When an inhibitor layer of trimethoxy(phenyl)silane (bound by SiPh(OMe)3 → SiC9H13O3* + ½ H2) on bare Cu(111) (1.48 nm² cell) is calculated with r²SCAN+rVV10 (remark: this method missed its lab check on layers' densities and losses; this layer may not form), the mean reaction energy of the molecules added between 0 and 0.7 per nm² is -0.49 eV and the mean reaction energy of the molecules added between 0.7 and 1.3 per nm² is -0.28 eV.
When an ordered monolayer of the thiol C11H24S (R-SH → RS* + ½ H2, R = undecyl) on clean W(110) single-crystal surface is calculated with optB88-vdW on rev-vdW-DF2 geometries (remark: not checked against measurements; a small difference, which magnifies errors), the energy change per molecule added on taking the packing density from 3.54 to 4.04 per nm² (negative if energy is released) is -2.5 eV and the energy change per molecule added on taking the packing density from 4.04 to 4.72 per nm² (negative if energy is released) is -3.7 eV.
We ran r²SCAN+rVV10 on rev-vdW-DF2 geometries on an ordered monolayer of the silanetriol C6H8O3Si (O-H* + R-Si(OH)3 → O-Si(OH)2R* + H2O, R = phenyl) on (101) surface of α-cristobalite SiO2 with a single-silanol density of 4.9 nm⁻² (remark: not checked against measurements; the silanes aren't cross-linked; a small difference, which magnifies errors; at one density or more, includes a rearrangement of the surface) and found that its energy change per molecule added on taking the packing density from 2.45 to 4.90 per nm² (negative if energy is released) is -0.8 eV.
When an ordered monolayer of the alcohol C18H38O (R-OH → RO* + H*, R = octadecyl, H* on a surface anion) on Al2O3(0001) (α phase, clean surface) is calculated with BEEF-vdW on rev-vdW-DF2 geometries (remark: not checked against measurements; a small difference, which magnifies errors), the energy change per molecule added on taking the packing density from 2.56 to 3.41 per nm² (negative if energy is released) is -2.5 eV and the energy change per molecule added on taking the packing density from 3.41 to 5.11 per nm² (negative if energy is released) is -2.2 eV.
We ran optB88-vdW//r²SCAN+rVV10 on an inhibitor layer of aniline (bound by aniline → C6H6N* + ½ H2) on clean TiN (100) facet (1.78 nm² surface unit cell) (remark: r2SCAN+rVV10 missed its lab check on layers' densities and losses; its electronic state is in doubt) and found that its mean reaction energy of the molecules added between 3.4 and 3.9 per nm² is -1.10 eV, its mean reaction energy of the molecules added between 3.9 and 4.5 per nm² is -1.10 eV and its mean reaction energy of the molecules added between 4.5 and 5 per nm² is -0.29 eV.
We ran rev-vdW-DF2//r²SCAN+rVV10 on an inhibitor layer of dichlorodimethylsilane (bound by SiMe2Cl2 → SiC2H5Cl2* + ½ H2) on clean (0001) facet of Ru (1.57 nm² surface unit cell) (remark: r2SCAN+rVV10 missed its lab check on layers' densities and losses) and found that its mean reaction energy of the molecules added between 0 and 0.6 per nm² is -0.61 eV.